Computed values

vanadium monoxide (VO) (space group F4̄3m) by DFT (PBEsol) (remark: not the ground state; doubtful) → total-energy difference E − E_R3̄m 113.1 meV per atom
NiTe2 (space group P63/mmc) by HSE06 hybrid DFT (remark: doubtful: it includes the strain energy of another functional's geometry) → total-energy difference E − E_R3̄m 95.18 meV per atom
sodium bismuth sulfide (NaBiS₂) (space group I4₁/amd) by DFT-LDA → total-energy difference E − E_R3̄m 23.40 meV per atom
Pt₃Ag₅ (space group P4/mmm) by HSE06 hybrid DFT (remark: doubtful: it includes the strain energy of another functional's geometry) → total-energy difference E − E_R3̄m 39.24 meV per atom